Calculated properties

compound & space group & case & method & remark & result \\
\hline
tin telluride (Sn3Te4) & R-3m, #166 & substitutional Bi impurity at the Sn site (BiSn) (site 2 of 2), 1 in 12 & LDA & - & density of states within about 0.4 eV of the Fermi level 0.496 states/eV per atom \\
barium aluminum germanide (BaAlGe) & P63/mmc, #194 & neutral missing Ge atom (VGe), 48-atom cell & HSE06 & - & density of states within about 0.4 eV of the Fermi level 0.434 states/eV per atom \\
strontium palladium arsenide (Sr2Pd4As3) & C2, #5 & neutral B interstitial defect (B_i), 36-atom cell & SG4 & doubtful & density of states within about 0.4 eV of the Fermi level 0.423 states/eV per atom \\
VPt14Zn intermetallic & P4/mmm, #123 & - & r²SCAN & - & density of states within about 0.4 eV of the Fermi level 1.048 states/eV per atom \\
In3PSb2 & P-3m1, #164 & substitutional Ge impurity at the P site (GeP), 1 in 4 & PBEsol & - & density of states within about 0.4 eV of the Fermi level 0.508 states/eV per atom \\
rhombohedral LaCuO3 & - & substitutional Na impurity at the Cu site (NaCu), 1 in 8 & HSE06 & doubtful: the cell isn't fully relaxed & density of states within about 0.4 eV of the Fermi level 0.036 states/eV per atom \\
Ta5W5Mo2 intermetallic & C2/m, #12 & neutral missing Ta atom (VTa) (next to 2 Mo, 6 Ta and 6 W), 36-atom cell & r2SCAN+D3(BJ)-ATM & - & density of states within about 0.4 eV of the Fermi level 0.613 states/eV per atom \\
ordered InAs0.25Sb0.75 & P3m1, #156 & - & PBEsol & - & density of states within about 0.4 eV of the Fermi level 0.062 states/eV per atom \\
Ti2SiWC4 & Cm, #8 & - & PBEsol & - & density of states within about 0.4 eV of the Fermi level 0.298 states/eV per atom \\
Ba2CaYTe4 & P2/m & Zr substituting for Y, 1 in 4 & PBEsol & - & density of states within about 0.4 eV of the Fermi level 0.342 states/eV per atom \\
NbRh & P4/mmm & - & PBEsol+SOC & - & density of states within about 0.4 eV of the Fermi level 0.856 states/eV per atom \\
Ti2Ir2CoCuAl2 & P-4m2, #115 & neutral Co-on-Ir antisite defect (CoIr) (site 1 of 2), 32-atom cell & r²SCAN & - & density of states within about 0.4 eV of the Fermi level 0.458 states/eV per atom; spin polarisation near the Fermi level 30.31 %; net spin moment of the cell 6.089 μB; largest spin moment on one atom 1.433 μB \\
Ca2AgIn & Fm-3m & - & PBEsol & - & density of states within about 0.4 eV of the Fermi level 0.634 states/eV per atom \\
WPdNi6 intermetallic & P4/mmm, #123 & neutral missing Ni atom (VNi) (next to 8 Ni and 4 Pd), 32-atom cell & PBEsol & - & density of states within about 0.4 eV of the Fermi level 1.102 states/eV per atom; spin polarisation near the Fermi level -5.42 %; largest spin moment on one atom 0.585 μB \\
Sc5Si2Te2 & Cmce, #64 & - & r2SCAN+SOC & - & density of states within about 0.4 eV of the Fermi level 0.800 states/eV per atom \\
Ca2La3Sn3 intermetallic & P63/mcm, #193 & - & LDA & - & density of states within about 0.4 eV of the Fermi level 0.596 states/eV per atom \\
titanium tungsten boride (TiWB2) & Pmc21, #26 & - & mBEEF & - & density of states within about 0.4 eV of the Fermi level 0.206 states/eV per atom \\
scandium iron silicide (ScFeSi) & P-62m, #189 & - & PBEsol & - & density of states within about 0.4 eV of the Fermi level 0.764 states/eV per atom; spin polarisation near the Fermi level -9.36 %; largest spin moment on one atom 0.308 μB \\
Nb3Cr intermetallic & C2/m, #12 & - & vdW-DF2 & - & density of states within about 0.4 eV of the Fermi level 1.220 states/eV per atom \\
PtPdAl intermetallic & Pnma, #62 & substitutional Hg impurity at the Al site (HgAl), 1 in 8 & r²SCAN & - & density of states within about 0.4 eV of the Fermi level 0.331 states/eV per atom \\
Ti2Cu3Al intermetallic & P63/mmc, #194 & neutral missing Ti atom (VTi), 36-atom cell & r2SCAN+D3(BJ)-ATM & - & density of states within about 0.4 eV of the Fermi level 0.640 states/eV per atom; spin polarisation near the Fermi level 10.93 %; net spin moment of the cell 14.81 μB; largest spin moment on one atom 1.154 μB \\
ordered BaIn3.5Al0.5 & C222, #21 & - & MVS & - & density of states within about 0.4 eV of the Fermi level 0.238 states/eV per atom \\
YAuBi2 intermetallic & C2/m, #12 & - & HSEsol & - & density of states within about 0.4 eV of the Fermi level 0.336 states/eV per atom \\
magnesium ruthenium germanide (MgRu2Ge2) & I4/mmm, #139 & - & HSEsol & - & density of states within about 0.4 eV of the Fermi level 0.192 states/eV per atom \\